Simulation summary

Within r²SCAN-L, the (10-10) surface of InSb2Ti6 [P-62m] (18.8 Å thick film) is found to have a calculated band gap of 0.00 eV.
Within DFT (r2SCAN), AsRuSe [P2_1/c] is found to have a minimum nearest-neighbour distance of 2.428 Å.
Within hybrid DFT (HSE06), the (010) surface of BaBi2O6 [Fddd] (6.1 Å film) is found to have an EA of 4.48 eV.
Within DFT (r2SCAN), the (110) surface of TiVAl2 [P4/mmm] (5.8 Å film) (remark: doubtful) is found to have a mean density of states in a window of roughly ±0.2 eV centred on EF of 0.478 states/eV per atom, a degree of spin polarisation around EF of -31.63 % and a largest local magnetic moment (spin contribution) of 1.935 μ_B.